We ran r2SCAN+rVV10 on monoclinic NiCoFe₂Se₈ (P2₁/c) and found that its volume per atom is 16.6 A^3/atom.